DFT results

O vacancy with added H and OH near the interface of amorphous SiO2 on monolayer MoS2, 1.8 angstroms inside the SiO2 (amorphous) from interface 1
functional: HISS
remark: one site in one model; a lower structure may be missing; not checked against measurements
passivation reaction energy (negative if exothermic) exchanging atoms with H2 molecules and O2 molecules (Fermi level at mid-gap of monolayer MoS2): -5.55 eV
passivation reaction energy (negative if exothermic) from H2O (Fermi level at mid-gap of monolayer MoS2): -2.79 eV